triclinic CsRb₃Li₄Si₂O₈ in #1 | PBEsol+D3 (remark: doubtful: it includes the strain energy of another functional's geometry) | energy of mixing from Rb2Li2SiO4 and Cs2Li2SiO4 in the P-1 structure -3.408 meV/atom